Simulation summary

Q: What does PET-MAD-S 1.6 (machine-learned potential) give for Ti3CAs [Cmcm]?
A: The bulk elastic modulus is 145 GPa.

Q: What does PET-OMat-S (machine-learned potential) give for MnFe2CoNi2 [P4mm]?
A: The bulk elastic modulus is 135 GPa.

Task: estimate the PET-MAD-S 1.6 (machine-learned potential) result for Sc2Pb3Ge [Pm].
Answer: bulk elastic modulus 63 GPa

Task: estimate the GGA-PBEsol result for Y5TiN6 [C2/m].
Answer: bulk elastic modulus 185 GPa

Q: What does r²SCAN give for LaPdSn [Pnma]?
A: The bulk elastic modulus is 81 GPa.

Q: What does r²SCAN give for CoPd2 [Immm]?
A: The bulk elastic modulus is 174 GPa.

Task: estimate the EAM (force field) result for PdFe2Cu2Ni2 [P-1].
Answer: bulk elastic modulus 138 GPa

Task: estimate the SevenNet-l3i5 (machine-learned potential) result for CrMo5Ge2 [P-4m2].
Answer: bulk elastic modulus 208 GPa

Task: estimate the MACE-MPA-0+D3(BJ) (machine-learned potential) result for Cu3VSe3S [R3m].
Answer: bulk elastic modulus 43 GPa

Q: What does SevenNet-l3i5 (machine-learned potential) give for Zr2BiO2 [I4/mmm]?
A: The bulk elastic modulus is 74 GPa.

Q: What does r²SCAN give for V3MoB4 [Pm]?
A: The bulk elastic modulus is 297 GPa.

Task: estimate the r²SCAN result for BaEu3H4Cl4 [I4mm].
Answer: bulk elastic modulus 42 GPa

Task: estimate the GGA-PBEsol result for Cd3Se2S [F222] (remark: doubtful: it relaxed to a cell whose proportions differ from the given one's by over 8%).
Answer: bulk elastic modulus 55 GPa

Task: estimate the GGA-PBEsol result for NaLiZnTe2 [P3m1].
Answer: bulk elastic modulus 28 GPa

Task: estimate the EAM (force field) result for Co2PtNi3 [R-3m].
Answer: bulk elastic modulus 200 GPa

Q: What does PET-OMAD-S (machine-learned potential) give for Mg2AlGa3Ge2N8 [Cm]?
A: The bulk elastic modulus is 157 GPa.

Task: estimate the GGA-PBEsol result for Nb3WMo2 [Cmmm].
Answer: bulk elastic modulus 237 GPa

Q: What does MACE-MPA-0 (machine-learned potential) give for Au5Al [P-62m]?
A: The bulk elastic modulus is 133 GPa.

Task: estimate the SevenNet-0 (machine-learned potential) result for Cs2Rb3CuSb2 [R3m].
Answer: bulk elastic modulus 17 GPa

Q: What does GGA-PBEsol give for Ti2Pd2Sn [R-3m]?
A: The bulk elastic modulus is 150 GPa.

Task: estimate the GGA-PBEsol result for TaPt [Pmma].
Answer: bulk elastic modulus 270 GPa

Task: estimate the PET-OMat-S (machine-learned potential) result for Ga4BiSb3S8 [R-3m].
Answer: bulk elastic modulus 52 GPa

Task: estimate the GGA-PBEsol result for TiIr2Ga [I4/mmm].
Answer: bulk elastic modulus 255 GPa

Task: estimate the PET-MAD-S 1.6 (machine-learned potential) result for HfTi2Ir2PdZnIn2 [Amm2].
Answer: bulk elastic modulus 137 GPa